Calculated properties

[PBEsol on HSE06 geometries] monoclinic HfO2 (space group P2_1/c), Rh at the Hf position (RhHf), charge 0, spin 1/2, about C1 symmetry, nucleus: O with 1 Rh at 1.91 Å and 2 Hf at 2.09 to 2.16 Å, 1.91 Å from the atom with the most spin: ¹⁷O A_iso = -5.46 MHz, axial component of the ¹⁷O hyperfine tensor, (A∥ − A_iso)/2 = -19.7 MHz, ¹⁷O quadrupole coupling constant = -5.26 MHz, spin density integrated over the atom's Voronoi cell = 0.124 electrons